Calculated properties

Bi1 F1 S1 [Pnma, No. 62] | r2SCAN+D3(BJ) | Hill shear modulus: 36.72 GPa | VRH Young's modulus: 88.55 GPa | Poisson's ratio from the Hill-averaged bulk and shear moduli: 0.206 | longitudinal sound velocity v_l (polycrystalline): 3.583 km s⁻¹ | transverse wave speed c_T in a polycrystalline solid: 2.180 km s⁻¹